{"formula": "Hf4ZrIr5 intermetallic", "sg": "P4/mmm, no. 123", "xc": "r2SCAN", "ρ [g/cm3]": 16.95, "mean distance to the closest neighbouring atom [angstrom]": 2.815, "unit cell dimension a [angstrom]": 3.087, "lattice parameter c [angstrom]": 18.16, "average distance from the Ir site to its first coordination shell [angstrom]": 2.944}
{"formula": "KBaHgBi intermetallic", "sg": "F-43m, no. 216", "xc": "HSE06", "ρ [g/cm3]": 6.458, "mean distance to the closest neighbouring atom [angstrom]": 3.658, "unit cell dimension a [angstrom]": 8.447, "average distance from the K site to its 8 nearest neighbors [angstrom]": 3.658}
{"formula": "barium thallium oxide (BaTlO3)", "sg": "Pm-3m, no. 221", "xc": "r2SCAN", "ρ [g/cm3]": 8.174, "mean distance to the closest neighbouring atom [angstrom]": 2.325, "unit cell dimension a [angstrom]": 4.294, "average distance from the Tl site to its 6 nearest neighbors [angstrom]": 2.147}
{"formula": "Ba2CdB2O6", "sg": "R-3m, no. 166", "xc": "r2SCAN", "ρ [g/cm3]": 5.591, "mean distance to the closest neighbouring atom [angstrom]": 1.724, "unit cell dimension a [angstrom]": 5.472, "lattice parameter c [angstrom]": 17.34, "average distance from the Cd site to its 6 nearest neighbors [angstrom]": 2.296}
{"formula": "Zr4VO3N2", "sg": "R-3m, no. 166", "xc": "PBEsol", "ρ [g/cm3]": 7.258, "mean distance to the closest neighbouring atom [angstrom]": 2.203, "unit cell dimension a [angstrom]": 3.208, "lattice parameter c [angstrom]": 37.89, "average distance from the O site to its 6 nearest neighbors [angstrom]": 2.254}
{"formula": "lead ruthenium bismuth oxide (Pb2RuBiO6)", "sg": "Fm-3m, no. 225", "xc": "HSE06", "ρ [g/cm3]": 9.279, "mean distance to the closest neighbouring atom [angstrom]": 2.169, "unit cell dimension a [angstrom]": 8.374, "average distance from the Pb site to its 12 nearest neighbors [angstrom]": 2.965}
{"formula": "BaLi2Ga intermetallic", "sg": "R-3m, no. 166", "xc": "r2SCAN", "ρ [g/cm3]": 3.393, "mean distance to the closest neighbouring atom [angstrom]": 2.872, "unit cell dimension a [angstrom]": 4.679, "lattice parameter c [angstrom]": 17.11, "average distance from the Li site to its 6 nearest neighbors [angstrom]": 2.785}
{"formula": "Cu2HgPbSe2Te2", "sg": "C2, no. 5", "xc": "r2SCAN", "ρ [g/cm3]": 6.961, "mean distance to the closest neighbouring atom [angstrom]": 2.535, "unit cell dimension a [angstrom]": 13.59, "cell parameter along the b axis [angstrom]": 6.100, "lattice parameter c [angstrom]": 6.098, "β (conventional cell) [°]": 116.5}
{"formula": "Mn2Ni5Co intermetallic", "sg": "P3m1, no. 156", "xc": "r2SCAN", "ρ [g/cm3]": 8.329, "mean distance to the closest neighbouring atom [angstrom]": 2.484, "unit cell dimension a [angstrom]": 2.575, "lattice parameter c [angstrom]": 16.05, "average distance from the Ni site to its 12 nearest neighbors [angstrom]": 2.531}
{"formula": "PtPdIn4 intermetallic", "sg": "P4/mmm, no. 123", "xc": "r2SCAN", "ρ [g/cm3]": 9.596, "mean distance to the closest neighbouring atom [angstrom]": 2.774, "unit cell dimension a [angstrom]": 4.525, "lattice parameter c [angstrom]": 6.430, "average distance from the In site to its 4 nearest neighbors [angstrom]": 2.775}
{"formula": "Y2Pt4PbGa intermetallic", "sg": "P-3m1, no. 164", "xc": "r2SCAN", "ρ [g/cm3]": 12.82, "mean distance to the closest neighbouring atom [angstrom]": 2.779, "unit cell dimension a [angstrom]": 4.483, "lattice parameter c [angstrom]": 9.188, "average distance from the Pb site to its 6 nearest neighbors [angstrom]": 2.762}
{"formula": "Pb4Ge3Sn", "sg": "Cmm2, no. 35", "xc": "r2SCAN", "ρ [g/cm3]": 7.228, "mean distance to the closest neighbouring atom [angstrom]": 2.673, "unit cell dimension a [angstrom]": 8.716, "cell parameter along the b axis [angstrom]": 9.175, "lattice parameter c [angstrom]": 6.696, "average distance from the Pb site to its 4 nearest neighbors [angstrom]": 2.893}